[HSE06 hybrid DFT] 4H-silicon carbide [P6_3mc, no. 186], substitutional F impurity at the C site paired with a Si vacancy defect (FC–VSi), on the hexagonal site of Si and the quasi-cubic site of C, net spin 1 μB at charge +2 and 2 μB at charge +1 (remark: may be a broken-symmetry spin state; such barriers missed their lab check, and real ones can be far lower): Eb,p (classical, CC diagram, q = +1 before capture) = 0.21 eV, hole capture barrier from Marcus theory (initial charge state +1) = 0.20 eV
[HSE06 hybrid DFT] α-quartz silica, substitutional Hf impurity at the Si site paired with a H interstitial (Hf_Si–H_i), net spin 1 μB at charge 0 and 0 μB at charge -1, in a metastable form at charge 0 (remark: one charge is never the lowest (negative U); one vibration describes it poorly; such barriers missed their lab check, and real ones can be far lower): classical electron capture barrier at charge 0 from the configuration coordinate diagram = 0.15 eV, Marcus barrier for electron capture in charge state 0 = 0.15 eV, Eb,p (classical, CC diagram, q = -1 before capture) = 1.35 eV, hole capture barrier from Marcus theory (initial charge state -1) = 0.17 eV
[r2SCAN meta-GGA] alpha-gallium nitride, substitutional Ge impurity at the N site (GeN), net spin 0 μB at charge +5 and 1 μB at charge +4, in a metastable form at charge +4 (remark: it has rearranged away from the named sites; the same atoms are lower as another defect; one charge is never the lowest (negative U); an unsure charge correction; from an extrapolated curve; such barriers missed their lab check, and real ones can be far lower): classical electron capture barrier at charge +5 from the configuration coordinate diagram = 0.21 eV, Marcus barrier for electron capture in charge state +5 = 0.17 eV, hole capture barrier from Marcus theory (initial charge state +4) = 0.26 eV
[HISS] β-silicon nitride, substitutional Au impurity at the Si site (AuSi), net spin 1 μB at charge 0 and 0 μB at charge -1 (remark: the spin is unsure; from an extrapolated curve; such barriers missed their lab check, and real ones can be far lower): Eb,p (classical, CC diagram, q = -1 before capture) = 0.47 eV